First-principles data

With r2SCAN+rVV10, we obtain for flat-held layered hexagonal Al0.75Sc0.25N containing As substituents on 4.17% of anion sites (zero pressure, one Al36Sc12N46As2 SQS) an effective coordination number of As of 4.9 and a mean bond length of As of 2.327 Å.